SevenNet-0 (machine-learned potential) gives rhombohedral In5NAs3Sb in R3m, no. 160 a B0 of 47 GPa. r²SCAN+D3(BJ)-ATM gives orthorhombic NaCuSe in Cmcm, no. 63 (at 8 GPa) (remark: without LO-TO splitting) a highest-frequency Γ mode without LO–TO splitting of 332 cm⁻¹. GGA-PBEsol predicts that monoclinic BaSrScNbO6 in Cm, no. 8 (+0.5% biaxial strain in the (001) plane) has an average volume per atom of 13.4 Å³/atom. r²SCAN predicts that monoclinic HfNbTi2C4 in P2/m, no. 10 has a calculated band gap of 0.00 eV. GGA-PBEsol predicts that SrLaNO in R3m has a θD^el of 377.0 K. LDA gives tetragonal Hg2Zn2SeTe3 in P-4m2, no. 115 a B0 of 54 GPa. PET-MAD-S 1.6 (machine-learned potential) predicts that Ta3In in P4/mmm has a C44 of 76.18 GPa, a Poisson's ratio (Hill) of 0.313, a longitudinal wave velocity of the polycrystalline aggregate of 3.921 km s⁻¹, a transverse acoustic velocity vT in polycrystalline form of 2.046 km s⁻¹ and a θD^el of 256.9 K. GGA-PBEsol predicts that tetragonal Pd2AgSn in P4/mmm, no. 123 (remark: without LO-TO splitting) has a highest-frequency Γ mode without LO–TO splitting of 165 cm⁻¹. r²SCAN gives rhombohedral Pb4SnSe3Te2 in R3m, no. 160 a lowest q = 0 optical phonon frequency ν_opt (minus sign if imaginary) of -37.95 cm⁻¹. MACE-MPA-0 (machine-learned potential) gives cubic TiPtSi in F-43m, no. 216 (at 3 GPa) an average volume per atom of 16.9 Å³/atom. r²SCAN gives Cd2Be2S3Se in R3m (-1.5% uniaxial strain along [1-100], other dimensions held) (remark: without LO-TO splitting) a highest-frequency Γ mode without LO–TO splitting of 620 cm⁻¹. HSE predicts that Ca3PbF8 in Pm-3m (-0.8% biaxial strain in the (001) plane) has a calculated band gap of 6.43 eV.